V$_{2}$BeO$_{6}$ in No. 2 by r2SCAN -> formation energy -2.59 eV/atom
Zn$_{3}$AsI$_{3}$ in No. 6 by r²SCAN+rVV10 -> formation energy -0.52 eV/atom
alpha-PbF$_{2}$ by r2SCAN -> formation energy -2.53 eV/atom [experimental value: formation enthalpy -2.294 eV/atom (orthorhombic)]
LaPt2Sn2 in P4/nmm by PBE -> formation energy -0.88 eV/atom
SnCsCl$_{3}$ in No. 14 by PBE -> formation energy -1.50 eV/atom
Pt$_{2}$CuTlO$_{4}$ in No. 12 by r²SCAN+rVV10 -> formation energy -0.72 eV/atom
Fe$_{2}$Bi$_{2}$Sr$_{3}$O$_{9}$ in No. 44 by r²SCAN+rVV10 -> formation energy -2.16 eV/atom
Co$_{2}$Y$_{4}$La in No. 15 by PBE -> formation energy -0.14 eV/atom
Fe$_{2}$O$_{3}$ in No. 64 by r²SCAN+U -> formation energy -1.61 eV/atom [experimental value: Fe2O3 (haematite, R-3c): formation enthalpy -824.2 kJ/mol (298.15 K)]
BaCu2SiP3 in Ama2 by r2SCAN -> formation energy -0.55 eV/atom
SrLiP in No. 62 by r2SCAN -> formation energy -1.15 eV/atom
AgPt$_{2}$Re in No. 166 by r2SCAN -> formation energy -0.01 eV/atom